[HSE06 on r²SCAN+rVV10 geometries] isolated slab with 4 metal-atom layers built from bulk ferroelectric Pca21 ZrO2 in the (001) orientation, polar axis along c, 2 × (O → 2 F) per face per 27 Å² cell, face polarity as cut (remark: not checked against measurements; the film left that phase as it relaxed, and what it became depends on the search; the k-mesh can miss a band edge): IP of the P+ surface = 8.70 eV, ionization potential of the negatively polarized surface = 8.70 eV, EA (positive polar face) = 3.02 eV, depth of the conduction band minimum below the vacuum level of the negative polar face = 3.01 eV, computed Eg (counting any surface states) = 5.68 eV
[r²SCAN+rVV10] isolated slab with 6 metal-atom layers built from bulk ferroelectric Pca21 HfO2 in the (001) orientation, c-axis polarization, 26 Å² cell, 3 H2O added to each surface, 1 H⁺ relocated from the positively poled to the negatively poled surface (remark: not checked against measurements; some molecules are loosely bound and turn easily; sensitive to the arrangement of H; the k-mesh can miss a band edge): IP of the P+ surface = 6.38 eV, ionization potential of the negatively polarized surface = 5.26 eV
[r²SCAN+rVV10] vacuum-separated HfO2 (001) slab containing 6 cation layers and constructed from the monoclinic structure (space group P21/c), 2×1 cell, bare, doped with 1 La for Hf and 1 interstitial H per 53 Å² cell, dopants in the outermost cation layer (remark: not checked against measurements; the k-mesh can miss a band edge): ionization potential (IP) at the face nearest the dopants = 6.30 eV, ionisation energy of the far face = 7.40 eV, surface electron affinity on the side of the slab closer to the dopants = 2.12 eV, surface electron affinity on the side of the slab furthest from the dopant atoms = 3.21 eV, computed Eg (counting any surface states) = 4.18 eV
[HSE06 on r²SCAN+rVV10 geometries] vacuum-separated Hf0.5Zr0.5O2 (010) slab containing 6 cation layers and constructed from the monoclinic structure (space group P21/c), Hf and Zr on alternating planes, each surface covered with 2 NH3 per 27 Å² cell (remark: not checked against measurements; sensitive to the arrangement of H; the k-mesh can miss a band edge): IP (surface with the higher vacuum level) = 5.26 eV, lower of the two faces' vacuum levels minus the valence band edge energy = 5.18 eV, EEA on the high-vacuum-level side of the film = 0.73 eV, E_vac − E_CBM on the side where the vacuum level is lower = 0.65 eV, computed Eg (counting any surface states) = 4.52 eV